Calculated properties

ilmenite-type MgSnO3 (space group R-3); r²SCAN; high-frequency dielectric constant: 3.57; lowest zone-center optical phonon frequency: 160 cm⁻¹; highest zone-centre vibrational frequency including the LO shift: 693 cm⁻¹